DFT results

Li1 Mo2 Ni1 O8 [C2/c]; PBE+U; formation energy -1.8 eV atom⁻¹
Ge2 Pb1 Si1 [P-4m2]; DFT (r2SCAN) (remark: doubtful: it includes the strain energy of another functional's geometry); formation energy 0.2 eV atom⁻¹
Al1 N1 [Fm-3m]; DFT-PBE; formation energy -1.2 eV atom⁻¹ [expt.: Al1 N1 (hexagonal, P63mc): formation enthalpy -318 kJ/mol (298 K)]
Hf2 O6 Sn1 Sr1 [P4/mmm]; LAK (remark: doubtful: it includes the strain energy of another functional's geometry); formation energy -3.2 eV atom⁻¹